r²SCAN gives H_i in a-Ga-Sn-O (Ga:Sn = 1:1) (q = +1, hydroxyl with O–Ga = 1.95 Å and O–Sn = 2.19 Å, next O at 2.28 Å from H) (remark: a learned potential made the glass; this method's wavenumbers just missed their lab check) a harmonic vibrational frequency of the O-H stretch of 3740 1/cm, a R_O-H of 0.967 angstrom and a H Bader charge of 0.61 e.

RPBE predicts that NbN in Fm-3m (in biaxial tension in (111), equal strains in the plane, free along its normal) (remark: in r2SCAN the structure is unstable, or nearly so, even before it's strained) has a mean in-plane Cauchy stress at a biaxial strain of 12% of 32.7 GPa, a mean in-plane Cauchy stress at a biaxial strain of 13% of 33.4 GPa, a mean in-plane Cauchy stress at a biaxial strain of 14% of 33.5 GPa, a mean in-plane Cauchy stress at a biaxial strain of 14.5% of 33.1 GPa, a mean in-plane Cauchy stress at a biaxial strain of 15% of 32.2 GPa and a mean in-plane Cauchy stress at a biaxial strain of 16% of 26.8 GPa.

LDA + Kubo-Greenwood on PBEsol geometries predicts that a random distribution of Ti on the W sublattice of W in Im-3m (mean over directions with stationary atoms, 3.0 defects for every 100 sites of the host lattice) (remark: the extrapolation to zero broadening is over 20% unsure; spin-orbit coupling, which is left out, would probably raise it) has a ρ_res of 2.8 μΩ·cm and a residual electrical resistivity normalized by defect concentration of 0.93 μΩ cm per % of sites.

harmonic transition-state theory on r2SCAN+rVV10//rev-vdW-DF2 gives AlH(CH3)2(ads) → Al(CH3)2(ads) + H(ads) on Al3Ti(110) (Al termination, Al precoverage 17.1 nm⁻²) (surface cell area 1.4 nm²) (remark: the same calculation in rev-vdW-DF2 missed its lab check on clean surfaces' barriers) a log10 of the forward rate constant in s⁻¹ at 200 °C of 8.1, a log10 of the forward rate constant in s⁻¹ at 300 °C of 8.8, a log10 of the forward rate constant in s⁻¹ at 400 °C of 9.4, a log10 of the reverse rate coefficient in s⁻¹ per surface site at 300 °C, for unit coverages of the reacting species of 9.8 and a log10 of the fraction of gas-phase collisions with the surface that lead to reaction at 300 °C of 0.0.

HSE06 on r2SCAN geometries predicts that a Ga atom (bonded to 4 O at 1.83 to 1.89 Å) in non-crystalline In-Ga oxide of metal composition In:Ga = 1:5 (defect-free, melt-quenched sample 6) (remark: such values missed their lab check; a learned potential made the glass) has a ⁷¹Ga NMR quadrupolar coupling parameter C_Q of -16.8 MHz.

ωB97X-D3(BJ) gives the formation of RhH(CH2CHCH2)(SH)(CO)2 from Rh(CH2CHCH2)(CO)2 and H2S by gas-phase oxidative addition a Δ‡S at 298 K and 1 bar (singlet PES, referenced to separated reactants) of -150.3 J/(mol K) and a ZPE correction to the singlet barrier height measured from the isolated reactants of 2.2 kJ mol⁻¹.

ωB97X-D3(BJ) gives the gas-phase oxidative addition IrCp + H2O → IrHCp(OH) an atomic charge of Ir in the first reactant from Hirshfeld population analysis of 0.05 e, an O–H bond length (reacting bond, second reactant) of 0.96 angstrom, a Mayer bond order of the reacting O-H bond in the second reactant of 1.00 and a q(O) (Hirshfeld, second reactant) of -0.33 e.

r2SCAN+rVV10 gives the etch step XeF2(g) → F (on 1 Pt) + XeF (on 1 Pt) (XeF2 breaking its Xe-F bond) on bare platinum (111) facet (1.07 nm² surface cell) (remark: a structure isn't fully relaxed) a F-Xe separation at the saddle point (bond broken in the reaction) of 2.29 angstrom and a ν_imag of the transition state (lower bound) of 110 1/cm.

rev-vdW-DF2 predicts that Ir(CH2CHCH2)(CO)3* → Ir(CH2CCH2)(CO)3* + H* on Ir(211) already carrying 7.7 × 10¹⁴ CO/cm² (surface cell area 1.82 nm²) (remark: this method missed its lab check on clean surfaces' barriers; an adsorbed state may be short-lived; it may split as it lands) has an activation energy from the adsorbed reactant of 0.07 eV.

ωB97X-D3(BJ) gives the transition state of the gas-phase reaction Ru(C2H5)Cp(CO)2 + Si(NH2)(OSiH3)3 → Ru(NHSi(OSiH3)3)Cp(CO)2 + C2H6 (singlet path, step 3 of 3; second reactant: a molecular model of an amino group on oxide; surface modeled: silicon oxynitride) an imaginary frequency magnitude of 231 1/cm, a C–N bond length (additional bond between the reactants) of 1.76 angstrom, a Mayer bond index of the additional C–N bond joining the two reactants of 0.30 and a total Hirshfeld charge of the reactant 1 fragment of 0.12 e.

HSE06-D3(BJ)//r2SCAN+rVV10 predicts that the etch step (*Ge)GeH3 + H(g) → *Ge• + GeH4(g) (H• breaking the last Ge-Ge back bond) on H-terminated Ge(111) with one H per top-layer Ge atom (1.25 nm² surface cell) (remark: this method missed its lab check on barriers; no saddle was found; semilocal DFT tends to lower or remove radicals' barriers) has an effective activation energy Ea,eff (largest uphill climb from any state to a later one, desorption included) of 0.28 eV.

GGA-PBEsol gives antipolar orthorhombic (Pbca) Hf0.5Zr0.5O2 with Sr on 6.25% of the cation sites and compensating vacancies on 3.12% of the O sites (clamped to the polar phase's (001) plane at +2% biaxial strain, in its own lowest orientation, one quasi-random Hf15Zr15Sr2O62 cell) (remark: not checked against measurements) a pseudocubic lattice parameter, shortest axis of 4.948 angstrom, a middle pseudocubic lattice parameter of 5.141 angstrom and a longest cell edge in the pseudocubic setting of 5.371 angstrom.

r2SCAN+rVV10 with HSE06 band edges + a polaron self-interaction correction gives the Zr_Al defect in ordered AlSb0.5As0.5 in P-4m2 (atomically ordered alloy) (remark: such peaks were too low in GaN; this method missed its lab check on levels) a peak emission energy Eem for hole capture at charge 0 (if radiative) of 0.84 eV.

r2SCAN+rVV10 predicts that the reaction O-InEt2* + H2O → O-InEt(OH)* + C2H6 (co-reactant's ligand exchange; following O-H* + InEt3 → O-InEt2* + C2H6; the grafted In is bonded to two O of the surface) on a-InGaZnO4 (6.9 OH/nm²) (1.16 nm² supercell) (remark: one patch of a glass that a learned potential made) has an energy of the slab's highest occupied state with respect to vacuum prior to reaction of -5.67 eV and a lowest unoccupied orbital energy of the unreacted slab on the vacuum scale of -3.83 eV.

optB86b-vdW on r2SCAN geometries gives vacancy-mediated vanadium diffusion in AlTi2N in P6_3/mmc (replacing aluminum, with an aluminum-site vacancy as its partner) (remark: the same calculation in r2SCAN missed its lab check; an upper bound; diffusion in real samples may be far faster) an Ea for diffusion, equilibrium cv, vs. bulk Al of 4.02 eV.

PBEsol on r2SCAN geometries gives an extra W atom in amorphous GeS2 (charge +3, Fermi level at mid-gap, mean over cells' lowest sites) (remark: not checked against measurements; a learned potential made the glass; charge or spin leaves the guest in some cells; the guest binds to a flaw of the glass in some cells) a heat of solution relative to bulk W of 2.30 eV and a solution energy relative to a free W atom of -6.84 eV.

r2SCAN+rVV10 gives Ga-doped m-ZrO2 (P21/c), 12.5 cat% Ga, with 3.12% compensating O vacancies (polar-phase (111) in-plane lattice, ε∥ = 0%, this phase in its lowest-energy epitaxial orientation, single quasirandom Zr28Ga4O62 supercell) (remark: the monoclinic phase is strongly distorted) a Ga effective coordination number of 4.8, a mean bond length around Ga of 1.936 angstrom, a Zr effective coordination number of 6.1, a mean bond length around Zr of 2.123 angstrom, an O effective coordination number of 3.1 and a mean bond length around O of 2.098 angstrom.

PBEsol ΔSCF on r2SCAN+rVV10 geometries gives a surface O atom (bonded to 2 Zn, and to Si of the adsorbate; 1.3 Å below the adsorbate-free surface's top heavy atom) beside reacted SiCl4 (split into Cl3Si (on O) and Cl (on Zn)) on fluorinated wurtzite ZnO(10-10), with 11.9 F per nm² (coverage 0.75 per nm²) (remark: its lab check passed, but had no case like this; the surface is metastable, as it has a lower form; other products may be lower) an O 1s BE (vs. E_vac of the adsorbate-free surface, one-point calibration to experiment) of 538.35 eV and an O 1s binding energy shift relative to the substrate peak of 1.15 eV.

RPBE//r2SCAN+rVV10 predicts that the reaction InCl3(g) → InCl2* + Cl* (dissociative adsorption; the two halves go to neighbouring atoms of two dimers in one row) at whichever two nearby dimer atoms give the lowest path (bare Si and bare Si) on clean (001) surface of silicon with 2×1 periodicity (2.36 nm² surface cell) (remark: r2SCAN+rVV10 missed its lab check on barriers; a barrierless path may exist; a higher saddle may lie on the way; a lower path may exist; a state with two lone dangling bonds may have a lower, spin-polarized form; its electronic state is in doubt; other bonds change too; the saddle covers only a later part of the step; the saddle covers only part of the step; the saddle may be that of another motion) has a reverse barrier of 0.06 eV.

rev-vdW-DF2 gives the band of the torsion of OH bonded to Si (mixed with the bend of OH bonded to Hf; the higher in wavenumber of 2 such; one mode per cell) at the reacting site before the step O-Hf(C5H5)(OH)2* + H2O → O-Hf(OH)3* + CpH (earlier: HfCp(NMe2)3 binds at O-H and loses NMe2 as HNMe2, then H2O replaces the grafted group's NMe2 with OH, releasing HNMe2 (twice)) on SiO2(101) (α-cristobalite, 4.9 single silanols/nm²) (cell area 1.6 nm²) (remark: such values missed their lab check in r2SCAN+rVV10) a harmonic frequency of 855 1/cm.

RPBE//r2SCAN+rVV10 gives the ligand transfer F* + SiFCl3 → Cl* + SiF2Cl2, which hands Cl to a top Al atom (originally bonded to 3 O and 3 F) on fluorinated α-Al2O3(0001), with 15.3 F per nm² (1.37 nm² cell) (remark: not checked against measurements; a surface atom is also pulled from its site; the product has a lower form) an energy of reaction between the separated reactants and the separated products of 1.91 eV and a desorption energy of the volatile product of -0.36 eV.

DD-r2SCAN predicts that Nb on Zr's site next to interstitial O in monoclinic ZrO2 in P21/c (in its lowest form at each charge) (remark: not checked against measurements) has an ε(−1/−2) − Ev of 4.59 eV, a d(ET − EV)/dp, -1/-2 level of 25 meV/GPa and a linear pressure coefficient of E_CBM − ε(-1/-2) of -23 meV/GPa.

r2SCAN+rVV10 gives a bilayer of GaSe-type GaInS2 (S-Ga-In-S from the bottom) in AbbA BaaB stacking (atomic planes listed from the bottom, A/B/C for anions and a/b/c for cations) (remark: not checked against measurements) a VBM relative to the vacuum level above (at 0.21 of the way from Γ to K) of -6.681 eV, a fraction of the VBM state localized on layer 1 from the bottom of 23 %, a fraction of the VBM state localized on layer 2 from the bottom of 77 %, an energy of the conduction band bottom at the zone centre with the top-side vacuum level set to zero of -4.807 eV, a fraction of the CBM probability density in layer 1 from the bottom of 85 % and a fraction of the CBM probability density in layer 2 from the bottom of 15 %.

optB88-vdW on rev-vdW-DF2 geometries gives an ordered monolayer of the carboxylic acid C12H22O2 (R-COOH → RCOO* + ½ H2, R = undec-10-enyl) on pristine (110) facet of Ta (remark: this kind of calculation missed its lab check; at one density or more, a carboxylate has bent over, and binds through its carbon too) a surface coverage that minimizes the energy per molecule (out of 3.72, 4.35 and 5.21) of 3.72 molecules/nm².

r2SCAN-D4//ωB97X-D3(BJ) gives the product complex of the gas-phase abstraction Cu(Me-amd) + O → Cu(CH3NC(CH2)NCH3) + OH (triplet; Me-amd: N,N'-dimethylacetamidinate) (remark: not checked against measurements) a ΔH(298 K) relative to separated reactants of -384.4 kJ mol⁻¹.

HSE gives CH3 at an tellurium site in freestanding monolayer 2H-MoTe2 (remark: the same atoms are lower as another defect; such sites, shapes and spins missed their lab check) a M_tot (spin only, q = +1) of 0.0 μB, a M_tot (spin only, q = 0) of 1 μB and a M_tot (spin only, q = -1) of 2 μB.

PBEsol ΔSCF on r2SCAN geometries gives a Zn_Ga-Si_Ga pair in monoclinic Ga2O3 (charge 0, on the Ga site with 4 O at 1.84 to 1.87 Å, atom: O with 1 Si at 1.62 Å, 1 Ga at 1.97 Å and 1 Zn at 1.99 Å, 1.6 Å from the defect) (remark: such values missed their lab check) an O 1s core-level shift relative to the same site in the perfect crystal of 0.19 eV and a ΔEB(O 1s) relative to the perfect-crystal O site average of 0.30 eV.

HSE gives the P_Se defect in ordered GeSe0.25S0.75 in P-1 (atomically ordered alloy) a P–Ge nearest-neighbour bond length for charge 0 of 2.37 angstrom, a P displacement from the ideal lattice site, charge state 0 of 0.13 angstrom, a P–Ge nearest-neighbour bond length for charge -1 of 2.43 angstrom and a P displacement from the ideal lattice site, charge state -1 of 0.07 angstrom.

r²SCAN predicts that an O atom (bonded to 3 In and 1 Zn; 3.00 Å from the defect) at an O vacancy holding two H (charge 0; as two H on metals; the missing O was bonded to 1 In and 3 Zn; nearest metals Zn at 1.8 Å, In at 1.8 Å, Zn at 2.2 Å, Zn at 2.7 Å and In at 3.2 Å) in amorphous In-Zn oxide (In:Zn = 1:2) (remark: such values missed their lab check; a learned potential made the glass) has a ¹⁷O C_Q of 1.98 MHz and an EFG asymmetry parameter η of 0.81.

harmonic transition-state theory on RPBE//rev-vdW-DF2 predicts that the reaction Ru(cymene)(tmm)* → Ru(CH2C(CH)CH2)(cymene)* + H* on Ru(0001) precovered with 5.0 O per nm² (1.59 nm² cell, cymene: p-cymene, tmm: trimethylenemethane) (remark: the barrier may be too low, as DFT didn't follow the whole path; may be too fast, as any rise to the separated fragments isn't counted; the reactant is unbound in this method, so this means little) has a log10 of the forward rate constant in s⁻¹ at 200 °C of 8.3, a log10 of the forward rate constant in s⁻¹ at 300 °C of 9.2 and a log10 of the forward rate constant in s⁻¹ at 400 °C of 9.9.

transition-state theory with Eckart tunneling on PBE0-D3(BJ)//ωB97X-D3(BJ) gives the gas-phase protolysis Ta(OH)I4 + H2O → Ta(OH)2I3 + HI (remark: the same calculation in ωB97M-V missed its lab check on rates) a log₁₀ of the rate coefficient in cm³ molecule⁻¹ s⁻¹ at 100 °C in the high-pressure limit of -14.9, a log₁₀ of the rate coefficient in cm³ molecule⁻¹ s⁻¹ at 200 °C in the high-pressure limit of -14.7, a log₁₀ of the rate coefficient in cm³ molecule⁻¹ s⁻¹ at 300 °C in the high-pressure limit of -14.5 and a log₁₀ of the rate coefficient in cm³ molecule⁻¹ s⁻¹ at 400 °C in the high-pressure limit of -14.4.

r2SCAN+rVV10 gives RuO4/CoSi2(111), clean surface, Si-Co-Si trilayer termination (coverage 0.91 per nm², reacted: split into RuO3 (on Co and Si) and O (on Co and Si), 1 Ru-O bond opened) (remark: not checked against measurements; other products may be lower) an adsorption energy with surface reaction, referenced to the gas-phase molecule (exothermic negative) of -8.26 eV.